DFT results

According to HSE06, Cs5CuO2Te (space group #123) (at p = 1 GPa) has a theoretical smallest direct gap of 1.980 eV.